Computed values

Task: estimate the r²SCAN+rVV10 result for sodium copper phosphide (Na2CuP) [Cmcm].
Answer: ρ_calc 3.05 g/cm³, decomposition energy (negative if stable) -39 meV atom⁻¹ and energy of cohesion 2.94 eV atom⁻¹

Q: What does r²SCAN+rVV10 give for F2O3P4Si2 [P21]?
A: The ρ_calc is 2.38 g/cm³, the decomposition energy (negative if stable) is 25 meV atom⁻¹ and the energy of cohesion is 5.10 eV atom⁻¹.

Q: What does r²SCAN+rVV10 with independent particles and HSE06's gap, at 589 nm give for cesium sulfide (Cs2S2) [Immm]?
A: The refractive-index anisotropy Δn at 589 nm (when below the direct energy gap) is 0.195 and the refractive index at 589 nm (for photon energies below the direct gap) is 1.85.

Q: What does r²SCAN+rVV10 give for potassium sodium chloride (K10Na9Cl19) [C2/m]?
A: The static dielectric constant is 7.9.

Q: What does DFT-r2SCAN give for zirconium antimonide (Zr2Sb) [I4/mmm]?
A: The atomic volume is 22.7 Å³ per atom.

Task: estimate the DFT-r2SCAN result for lanthanum technetium gallium carbide (LaTc2Ga2C) [P4/mmm].
Answer: atomic volume 16.4 Å³ per atom

Task: estimate the DFT-r2SCAN result for lithium gold nitride (Li7Au2N3) [R-3m].
Answer: formation enthalpy -0.38 eV atom⁻¹

Q: What does r²SCAN+rVV10 give for rubidium thallium aluminum telluride (RbTlAl2Te4) [I422] (remark: without LO-TO splitting)?
A: The top zone-centre optical mode is 342 cm-1.

Q: What does an optimally tuned hybrid (PBE-based) give for RuSi4P4 [P1]?
A: The tuned fraction of short-range exact exchange is 8.5 % and the Wannier spread Ω of the orbital used for tuning is 2.02 Å².

Q: What does DFT-r2SCAN give for CsN6Rb [P4/nbm]?
A: The formation enthalpy is -0.19 eV atom⁻¹.

Task: estimate the r²SCAN+rVV10 result for nickel palladium arsenide (NiPdAs4) [P21/c].
Answer: formation enthalpy -0.31 eV atom⁻¹

Q: What does DFT-r2SCAN give for LaPtSb [F-43m] (remark: without LO-TO splitting)?
A: The top zone-centre optical mode is 152 cm-1.

Q: What does rev-vdW-DF2 give for (HF)(NF3) [P21]?
A: The calculated direct gap E_g^dir is 6.52 eV.

Q: What does DFT-r2SCAN give for intermetallic La3Pt2 [R-3]?
A: The magnetic moment per atom is 0.00 μ_B/atom.

Task: estimate the DFT-HSE06 result for thallium lanthanum selenide (TlLaSe2) [R-3m].
Answer: calculated band gap E_g 2.20 eV

Q: What does DFT-HSE06 give for mercury aluminum sulfide (HgAl2S4) [I-4]?
A: The calculated band gap E_g is 3.22 eV.

Task: estimate the Boltzmann equation in PET-MAD, on a structure that the potential relaxed and DFT didn't result for BrI3OSr3 [P-1] (temperature: 300).
Answer: isotropic average of the lattice thermal conductivity κ_l at 300 K from MLP-based BTE calculations 0.33 W/m-K, phonon thermal conductivity in the direction of highest conductivity at 300 K from Boltzmann transport calculations with an ML potential 0.37 W/m-K, smallest principal value of the MLIP-based BTE lattice thermal conductivity tensor at 300 K 0.30 W/m-K, κ_L anisotropy (max/min) at 300 K from the phonon BTE with an ML potential 1.23, orientation-averaged phonon thermal conductivity at 300 K excluding phonon-isotope scattering (BTE with MLIP force constants) 0.33 W/m-K and average phonon linewidth as a percentage of frequency at 300 K from a BTE calculation with a machine learning potential (MLP) 7.6 %

Task: estimate the DFT-r2SCAN result for As2LiO7Sc [C2].
Answer: ion-clamped dielectric constant (r²SCAN) 3.21

Q: What does DFT-r2SCAN give for barium gallium silicide (Ba3Ga2Si2) [Immm]?
A: The atomic volume is 30.6 Å³ per atom.

Q: What does optB86b-vdW give for yttrium thorium selenide (YThSe4) [P4mm]?
A: The atomic volume is 24.0 Å³ per atom.

Q: What does optB86b-vdW give for Ca2YN2 [P-3m1]?
A: The atomic volume is 19.5 Å³ per atom.

Q: What does r²SCAN+rVV10 give for Cl3GeRb [P21/m]?
A: The formation enthalpy is -1.56 eV atom⁻¹.

Task: estimate the DFT-r2SCAN result for intermetallic Mn2FeNi [P4/mmm].
Answer: rms group velocity of electrons at the Fermi energy 3.61 10⁵ m/s

Task: estimate the DFT-r2SCAN result for RbK2Si3B2O10Cl [P1].
Answer: atomic volume 13.9 Å³ per atom